Calculated properties

Compound, Space group, Theory, Frequency of the softest zone-centre optic mode with a machine-learning interatomic potential (negative when imaginary) [cm-1], Maximum phonon frequency at Γ from a machine-learned interatomic potential (no NAC) [cm-1], MLIP-predicted frequency of the softest cell-doubling mode (negative for an unstable mode) [cm-1], "MLIP minimum phonon frequency ω_min (negative if imaginary, otherwise 0) [cm-1]", Maximum phonon frequency (machine-learning potential) [cm-1], Mean phonon frequency ⟨ω⟩ (MLIP) [cm-1]
Ni2Sb2Te5, Cm, "PET-MAD, harmonic, on a structure that the potential relaxed and DFT didn't", 45, 219, 22, 0, 219, 113
Hf1 Nb2 O7, C2/c, "PET-MAD, harmonic, on a structure that the potential relaxed and DFT didn't", 97, 893, 36, 0, 910, 358